[HSE06-D3(BJ)//r2SCAN+rVV10 with a ωB97M-V cluster correction] Si(111), with one H on each top Si atom, etch step (*Si)3Si(CH3) + HCl(g) → (*Si)2SiCl(CH3) + *SiH (HCl breaking the Si-Si back bond), 1.15 nm² cell (remark: not checked against measurements): adsorption energy before reaction (negative if bound) = -0.15 eV, reaction energy (from the separated reactants to the product) = 0.13 eV
[HSE06-D3(BJ)//r2SCAN+rVV10] β-Si3N4(0001) terminated with 6.0 NH2 and 6.0 NH groups per nm², reaction Al-N-H* + AlMe3 → Al-N-AlMe2* + CH4 (next cycle's ligand exchange; following N-H* + AlMe3 → N-AlMe2* + CH4 and then N-AlMe2* + NH3 → N-AlMe(NH2)* + CH4 and then N-AlMe(NH2)* + NH3 → N-Al(NH2)2* + CH4; the grafted Al is bonded to one N and two NH2 of the surface), 1.50 nm² cell (remark: not checked against measurements): adsorption energy before reaction (negative if bound) = -1.83 eV
[RPBE//r2SCAN+rVV10] α-AlF3 (01-12) surface with one additional AlF3 unit on it, ligand transfer F* + TiCl4 → Cl* + TiFCl3, which hands Cl to the added Al atom (originally bonded to 5 F; already with 2 Cl in place of as many F), 1.92 nm² cell (remark: not checked against measurements): adsorption energy before reaction (negative if bound) = 0.03 eV
[r2SCAN+rVV10] monoclinic ZrO2(-111) hydroxylated to 4.5 bridging OH/nm², reaction O-Zr(OtBu)3* + H2O → O-Zr(OH)(OtBu)2* + tBuOH (co-reactant's ligand exchange; following O-H* + Zr(OtBu)4 → O-Zr(OtBu)3* + tBuOH; the grafted Zr is bonded to two O of the surface), 1.33 nm² cell (remark: not checked against measurements): adsorption energy before reaction (negative if bound) = -1.26 eV, reaction energy (from the separated reactants to the separated products) = -0.14 eV, reaction energy (from the separated reactants to the adsorbed products, before desorption) = -0.73 eV, desorption energy of the gaseous product = 0.59 eV
[r2SCAN+rVV10] α-cristobalite SiO2(101) with 4.9 single silanols per nm², reaction O-SiMe2(OMe)* + O3 → O-SiMe(OMe)(OOOMe)* (oxidant's insertion; following O-H* + SiMe2(OMe)2 → O-SiMe2(OMe)* + MeOH; the grafted Si is bonded to one O of the surface), 1.63 nm² cell (remark: not checked against measurements): adsorption energy before reaction (negative if bound) = -0.34 eV, reaction energy (from the separated reactants to the product) = -3.06 eV
[r2SCAN+rVV10] Al2O3(0001) (α phase) with a fluorinated surface of 5.1 terminal and 5.1 bridging F per square nanometre, etch step *AlF + *O + HF(g) → *AlF-F + *O-H (HF splitting its H-F bond), at a site with one Al that starts bonded to O at 1.78, O at 1.80, O at 1.88, O at 1.92, O at 1.97 and F at 1.89 Å, 1.37 nm² cell (remark: not checked against measurements): adsorption energy before reaction (negative if bound) = -0.92 eV
[r2SCAN+rVV10] MgO(100) at zero adsorbate coverage, ligand transfer O* + Htfac → O-H* + tfac* (tfac = trifluoroacetylacetonate), which hands tfac to a top Mg atom (originally bonded to 5 O), 1.41 nm² cell (remark: not checked against measurements): adsorption energy before reaction (negative if bound) = -0.93 eV, reaction energy (from the separated reactants to the product) = -1.79 eV
[rev-vdW-DF2//r2SCAN+rVV10] bare RuO2(110), reaction NH3 → NH2* + H* (dissociative adsorption), 1.18 nm² cell (remark: not checked against measurements; its electronic state is in doubt; r2SCAN+rVV10's magnetism here may be an artefact): adsorption energy before reaction (negative if bound) = -1.81 eV, reaction energy (from the separated reactants to the product) = -1.27 eV
[rev-vdW-DF2//r2SCAN+rVV10] otherwise unpassivated GaAs(110) surface, reaction AsH2C(CH3)3(g) + CH3* → AsHC(CH3)3* + CH4(g) (exchange with a surface group; the molecule's H atom bonds to the surface group's C atom, and the rest of the molecule stays on the surface) at a surface Ga atom, a neighbouring As bears H, 1.35 nm² cell (remark: not checked against measurements): adsorption energy before reaction (negative if bound) = -0.88 eV, reaction energy (from the separated reactants to the separated products) = -0.88 eV, reaction energy (from the separated reactants to the separated products, at the best site found) = -0.98 eV, reaction energy (from the separated reactants to the adsorbed products, before desorption) = -1.05 eV, desorption energy of the gaseous product = 0.16 eV
[r2SCAN+rVV10] CoCl2(10-14) slab with one more CoCl2 unit, ligand transfer Cl* + Al(CH3)3 → CH3* + AlCl(CH3)2, which hands CH3 to the added Co atom (originally bonded to 4 Cl), 1.49 nm² cell (remark: not checked against measurements): adsorption energy before reaction (negative if bound) = -1.53 eV, reaction energy (from the separated reactants to the separated products) = -0.04 eV
[r2SCAN+rVV10] clean Cu(111), reaction AlMe2(OiPr) → AlMe(OiPr)* + Me* (dissociative adsorption), 0.88 nm² cell (remark: not checked against measurements): adsorption energy before reaction (negative if bound) = -1.56 eV, reaction energy (from the separated reactants to the product) = -1.48 eV
[RPBE//r2SCAN+rVV10] bare TiN(100), reaction Ti(OiPr)4 → Ti(OiPr)3* + OiPr* (dissociative adsorption), 1.16 nm² cell (remark: not checked against measurements): adsorption energy before reaction (negative if bound) = 0.03 eV
[ωB97M-V//r2SCAN+rVV10] fluorinated β-Ga2O3(010) with 11.6×10¹⁴ F/cm², ligand transfer F* + CH3COCl → Cl* + CH3COF, which hands Cl to a top Ga atom (originally bonded to 3 F and 2 O), 1.37 nm² cell (remark: not checked against measurements; the surface is metastable, as it has a lower form): adsorption energy before reaction (negative if bound) = -1.20 eV
[RPBE//r2SCAN+rVV10] Br-terminated Ge(100)-(2×1) (one Br per dimer atom), etch step Br2(g) → Br (on a further Ge) + Br (on the site's neighbour Ge and the site's own Ge), with the surface's Ge-Ge (the named bond) parted (the first reaction of Br2 near the Ge-Ge back bond of (*Ge)2(*GeBr)GeBr), 1.28 nm² cell (remark: not checked against measurements): adsorption energy before reaction (negative if bound) = 0.12 eV, reaction energy (from the separated reactants to the product) = 1.23 eV
[rev-vdW-DF2//r2SCAN+rVV10] hydroxylated monoclinic HfO2(-111) with 2.3 terminal and 2.3 bridging OH/nm², reaction O-H* + ZrCl4 → O-ZrCl3* + HCl (first ligand exchange), 1.31 nm² cell (remark: not checked against measurements; other bonds change too): adsorption energy before reaction (negative if bound) = -2.49 eV
[HSE06-D3(BJ)//r2SCAN+rVV10] hydroxylated cubic bixbyite In2O3(111) with 3.4 bridging OH groups per nm², reaction O-H* + MgCp2 → O-Mg(C5H5)* + CpH (first ligand exchange), 1.78 nm² cell (remark: not checked against measurements): adsorption energy before reaction (negative if bound) = -1.85 eV, reaction energy (from the separated reactants to the separated products) = -1.14 eV, reaction energy (from the separated reactants to the adsorbed products, before desorption) = -1.85 eV, desorption energy of the gaseous product = 0.71 eV
[r2SCAN+rVV10] clean InP(110), reaction Sb(CH3)3(g) → Sb(CH3)2* + CH3* (dissociative adsorption; Sb(CH3)2 goes to the P atom and CH3 to the In atom) at two top atoms that face each other across a trough (bare In and bare P), 1.47 nm² cell (remark: not checked against measurements): adsorption energy before reaction (negative if bound) = -1.11 eV, reaction energy (from the separated reactants to the product) = -0.68 eV
[rev-vdW-DF2//r2SCAN+rVV10] SnF4(001), ligand transfer F* + Hhfac → hfac* + HF, which hands hfac to a top Sn atom (originally bonded to 6 F), 1.65 nm² cell (remark: not checked against measurements): adsorption energy before reaction (negative if bound) = -0.64 eV, reaction energy (from the separated reactants to the separated products) = 0.14 eV, reaction energy (from the separated reactants to the adsorbed products, before desorption) = 0.10 eV, desorption energy of the gaseous product = 0.04 eV
[rev-vdW-DF2//r2SCAN+rVV10] H-covered AlN(000-1), reaction CH3(g) + H* → CH4(g) (abstraction by a radical) at a surface N atom, H on three top atoms in four, 1.00 nm² cell (remark: not checked against measurements): adsorption energy before reaction (negative if bound) = -0.21 eV, reaction energy (from the separated reactants to the separated products) = -0.11 eV, reaction energy (from the separated reactants to the adsorbed products, before desorption) = -0.27 eV, desorption energy of the gaseous product = 0.16 eV
[RPBE//r2SCAN+rVV10] GaN(10-10), with one NH2 on each top Ga and one H on each top N, reaction N-GaMe2* + NH2 → N-GaMe(NH2)* + Me (ligand's substitution by a radical; following N-H* + GaMe3 → N-GaMe2* + CH4; the grafted Ga is bonded to one N and one NH2 of the surface), 0.99 nm² cell (remark: not checked against measurements): adsorption energy before reaction (negative if bound) = 0.07 eV, reaction energy (from the separated reactants to the separated products) = -0.79 eV, reaction energy (from the separated reactants to the adsorbed products, before desorption) = -0.70 eV, desorption energy of the gaseous product = -0.09 eV
[r2SCAN+rVV10] Cl-terminated Si0.5Ge0.5(100)-(2×1) surface with one Cl per dimer atom, etch step (*Ge)2(*GeCl)SiCl + Cl(g) → (*Ge)2SiCl2 + *GeCl• (Cl• breaking the Si-Ge dimer bond, from the Si side), at a site where one Si atom starts bonded to Cl at 2.04, Ge at 2.38, Ge at 2.39, Ge at 2.46 Å, 1.22 nm² cell (remark: not checked against measurements; one random arrangement of the alloy; without the halogen atom's spin-orbit coupling): adsorption energy before reaction (negative if bound) = -0.26 eV, reaction energy (from the separated reactants to the product) = -1.91 eV
[RPBE//r2SCAN+rVV10] β-ZrF4 (100) surface, ligand transfer F* + In(CH3)3 → CH3* + InF(CH3)2, which hands CH3 to a top Zr atom (originally bonded to 6 F), 1.54 nm² cell (remark: not checked against measurements): adsorption energy before reaction (negative if bound) = 0.13 eV, reaction energy (from the separated reactants to the separated products) = 1.17 eV, reaction energy (from the separated reactants to the adsorbed products, before desorption) = 0.63 eV, desorption energy of the gaseous product = 0.54 eV
[rev-vdW-DF2//r2SCAN+rVV10] clean Rh(111), reaction TaCl5 → TaCl4* + Cl* (dissociative adsorption), 0.99 nm² cell (remark: not checked against measurements; its electronic state is in doubt; r2SCAN+rVV10's magnetism here may be an artefact): adsorption energy before reaction (negative if bound) = -2.91 eV, reaction energy (from the separated reactants to the product) = -3.27 eV, reaction energy (from the separated reactants to the product, at the best site found) = -3.35 eV
[ωB97M-V//r2SCAN+rVV10] amorphous HfOF2, ligand transfer F* + Al(CH3)3 → CH3* + AlF(CH3)2, which hands CH3 to a top Hf atom (originally bonded to 6 F), 1.39 nm² cell (remark: not checked against measurements; one site of one small amorphous model): adsorption energy before reaction (negative if bound) = -1.47 eV, reaction energy (from the separated reactants to the separated products) = 0.19 eV, reaction energy (from the separated reactants to the adsorbed products, before desorption) = -1.81 eV, desorption energy of the gaseous product = 2.00 eV